Simulation summary

## a free-standing (111) film of 5 cation layers cut from cubic P-43m ZrO2, with 4 H2O taken up on each face per 45 Å² cell
r2SCAN on r2SCAN+rVV10 geometries results
remark: the same calculation in r2SCAN+rVV10 missed its lab check; the film left that phase as it relaxed, and what it became depends on the search; the bare film was held to its symmetry
energy change from the bare film (per H2O taken up, negative if favorable): -1.109 eV

## a free-standing (101) film of 8 cation layers cut from polar orthorhombic (Pca21) HfO2, polar axis c, at -1.5% biaxial strain, with 1 × (OH⁻ added on the positive face and H⁺ added on the negative face) per 35 Å² cell
HSE06 on r2SCAN+rVV10 geometries results
remark: not checked against measurements; rough, as the bare film leaves this phase
energy change from the bare film (per pair of charges put on the faces, taking up H2O, negative if favorable): -2.566 eV

## a free-standing (011) film of 12 cation layers cut from polar orthorhombic (Pca21) Hf0.5Zr0.5O2, polar axis c, Hf and Zr in alternate planes, 1×2 cell, with 1 × (O²⁻ added on the positive face and O²⁻ taken off on the negative face) per 75 Å² cell
one-shot HSE06 on r2SCAN+rVV10 orbitals and geometries results
remark: not checked against measurements; rough, as the bare film leaves this phase
energy change from the bare film (per pair of charges put on the faces, negative if favorable): 1.826 eV